With r2SCAN + SOC, we obtain for PbCs2GeBr6 (space group Fm-3m) an energy separation of the spin-split valence bands of 0.00 meV, a coefficient α of the SOC-induced valence-band spin splitting of 0.00 eV Å, a Δ_SO (conduction band) of 1.01 eV, a spin-splitting energy ΔE (CB) of 0.00 meV and a conduction-band spin-splitting coefficient α of 0.00 eV Å.

With r2SCAN + SOC, we obtain for PtBaTeO6 (space group P312) an energy separation of the spin-split valence bands of 180 meV and a spin-splitting energy ΔE (CB) of 110 meV.

Calculations on YbRbI3 (space group Pnma) with r2SCAN + SOC yield an energy separation of the spin-split valence bands of 0.00 meV, a coefficient α of the SOC-induced valence-band spin splitting of 0.00 eV Å, a spin-splitting energy ΔE (CB) of 0.00 meV and a conduction-band spin-splitting coefficient α of 0.00 eV Å.

Calculations on NH4N2SO2F5 (space group P2_1/m) with r2SCAN + SOC yield an energy separation of the spin-split valence bands of 0.00 meV, a coefficient α of the SOC-induced valence-band spin splitting of 0.00 eV Å, a spin-splitting energy ΔE (CB) of 0.00 meV and a conduction-band spin-splitting coefficient α of 0.00 eV Å.

Calculations on ScCuBaTeSe2 (space group Cmcm) with r2SCAN + SOC yield an energy separation of the spin-split valence bands of 0.00 meV, a coefficient α of the SOC-induced valence-band spin splitting of 0.00 eV Å, a spin-splitting energy ΔE (CB) of 0.00 meV and a conduction-band spin-splitting coefficient α of 0.00 eV Å.

With r2SCAN + SOC, we obtain for AgYSrS3 (space group Pnma) an energy separation of the spin-split valence bands of 0.00 meV, a coefficient α of the SOC-induced valence-band spin splitting of 0.00 eV Å, a spin-splitting energy ΔE (CB) of 0.00 meV and a conduction-band spin-splitting coefficient α of 0.00 eV Å.

With r2SCAN + SOC, we obtain for RbTlB2F8 (space group R-3m) an energy separation of the spin-split valence bands of 0.00 meV, a coefficient α of the SOC-induced valence-band spin splitting of 0.00 eV Å, a spin-splitting energy ΔE (CB) of 0.00 meV and a conduction-band spin-splitting coefficient α of 0.00 eV Å.

With r2SCAN + SOC, we obtain for NaRbSeO3 (space group P-3m1) an energy separation of the spin-split valence bands of 0.00 meV, a coefficient α of the SOC-induced valence-band spin splitting of 0.00 eV Å, a spin-splitting energy ΔE (CB) of 0.00 meV and a conduction-band spin-splitting coefficient α of 0.00 eV Å.